InAl5As6 (C2), V_As^× (next to 4 Al), supercell of 48 atoms
functional: HSE
computed largest spacing between adjacent energy levels near the Fermi level: 0.879 eV
computed gap between the highest occupied and lowest unoccupied levels: 0.660 eV
net spin magnetic moment per cell: 1 Bohr magnetons
maximum atom-resolved spin moment: 0.089 Bohr magnetons

NiAuAgIn2 (P3m1), Ag_i^×, vs. pure elements, 30 atoms/cell
functional: HSE
remark: doubtful: it includes the strain energy of another functional's geometry
defect formation enthalpy ΔH_f: 0.18 eV

PdAu2 (R-3m)
functional: SG4
mean density of states in a window of roughly ±0.2 eV centred on E_F: 0.452 states/eV per atom

(10-11)-oriented Pd2AuSn4 surface (R-3m), 7.5 Å thick
functional: vdW-DF-cx
remark: doubtful: it includes the strain energy of another functional's geometry
surface energy γ: 0.88 J/m²

Hg3Se2Te (Cc), (010) surface, 6.7 Å film
functional: DFT-LDA
computed lowest direct bandgap: 0.646 eV

Y4InSe3 (I4/mmm), H_i^×, vs. pure elements, 32 atoms/cell
functional: r²SCAN+D3(BJ)
defect formation enthalpy ΔH_f: 0.19 eV

AuAlS2 (R-3m), V_Au^×, supercell of 64 atoms
functional: GGA-PBEsol
computed largest spacing between adjacent energy levels near the Fermi level: 1.407 eV
computed gap between the highest occupied and lowest unoccupied levels: 0.000 eV

Sr2Cu3S5 (Immm)
functional: DFT-LDA
mean density of states in a window of roughly ±0.4 eV centred on E_F: 0.435 states/eV per atom

TiSn4S5Se5, neutral Se vacancy (site 4 of 5) in a sheet, 30-atom cell, from the pure elements
functional: PET-OMat-S (machine-learned potential)
defect formation enthalpy ΔH_f: 0.98 eV

Pd2Ni12Ge7 (P-6), V_Ge^× (site 3 of 3), vs. pure elements, 42 atoms/cell
functional: r²SCAN
defect formation enthalpy ΔH_f: 2.39 eV

UO2Br (Cmcm), atomically thin sheet, N = 2 layers
functional: LDA+U+SOC
remark: doubtful: differences from other cells or methods may come from unequal k-meshes, smearings or other settings
computed VBM–CBM gap: 1.55 eV

RaO (Fm-3m), (110) surface, 4.0 Å film
functional: SCAN+rVV10
remark: doubtful: it includes the strain energy of another functional's geometry
surface energy γ: 0.55 J/m²

Zr3TiSe12 (Cm)
functional: r²SCAN+D3(BJ)
volume per atom: 23.4 Å3/atom

Fe6AlIn3Si6 (P1)
functional: r²SCAN
formation enthalpy: 0.00 eV/atom

La3CoAl3Si2 (P-62m)
functional: HSE
mean density of states in a window of roughly ±0.2 eV centred on E_F: 0.212 states/eV per atom

(11-20)-oriented NiAgBi2 surface (P-3m1), 12.9 Å thick
functional: DFT-LDA
remark: doubtful
mean density of states in a window of roughly ±0.2 eV centred on E_F: 0.458 states/eV per atom

ScTiNi4Al2 (P4/mmm), Cd substituting for Al (14-fold site), 1 in 8
functional: r²SCAN+SOC
mean density of states in a window of roughly ±0.4 eV centred on E_F: 0.643 states/eV per atom

wurtzite MgTe (P63mc), Nb substituting for Mg, 1 in 24
functional: r²SCAN
net spin magnetic moment per cell: 3 Bohr magnetons
maximum atom-resolved spin moment: 2.148 Bohr magnetons

Sc3Zr3FeBi2 (P-62m), Sc_Zr^×, supercell of 27 atoms
functional: MGGAC
remark: doubtful: the cells may differ in a second way, such as a distortion that only some of them made, so their differences needn't come from the stated change
mean density of states in a window of roughly ±0.4 eV centred on E_F: 0.833 states/eV per atom

LiNbO3-type TiNiO3
functional: HSE
remark: not the ground state; doubtful: it includes the strain energy of another functional's geometry
formation enthalpy: -2.56 eV/atom
experiment: TiNiO3 (trigonal): formation enthalpy -1202.1 kJ/mol, or -2.4918 eV/atom (298 K)

Ag4TeS5 (I4/m)
functional: LAK
reflectance R at λ = 589 nm: 20.29 %
n(589 nm): 1.959
imaginary refractive index (589 nm): 1.036
n(193 nm): 1.385
imaginary refractive index (193 nm): 1.618

Cd5SeTe4 (Imm2)
functional: bond-order (force field)
shear modulus (VRH average): 17.20 GPa
VRH-averaged elastic modulus E: 45.07 GPa
ν_H: 0.310
polycrystalline longitudinal sound velocity: 3.267 km s⁻¹
aggregate shear-wave velocity V_S: 1.713 km s⁻¹
Debye characteristic temperature from elastic data: 178.5 K

(110)-oriented Sc2W2C3 surface (C2/m), 9.1 Å thick
functional: HSE
remark: doubtful: it includes the strain energy of another functional's geometry
surface energy γ: 2.64 J/m²

Zn2In3 (P63/mmc), Al_In (10-fold site), on 1 of 18 sublattice sites
functional: r²SCAN
substitution energy: 0.30 eV